Calculated properties

initially clean anatase TiO2(001) after adsorption of 7.0 HBr/nm², 1.28 nm² cell by r²SCAN+rVV10 (remark: a rebuilt layer, which a real surface needn't reach; from a provisional projection; the starting surface has a lower form) => ICOHP(Br-H), mean for added Br bonded to 1 H -6.54 eV, mean Br-H bond order (ICOBI) for added Br bonded to 1 H 0.86